Computed values

| crystal | case | method | remark | thermodynamically stable charge state for all Fermi levels in the Si₀.₇₅Ge₀.₂₅ gap [e] |
|---|---|---|---|---|
| Si dangling bond (backed by three O) with As in place of the Si near the interface of SiO2 on Si0.75Ge0.25(110) strained to Si | 4.3 Å into the amorphous SiO2 from interface 2 | HSE06 | one site in one model; shallow levels aren't counted | 0.00 |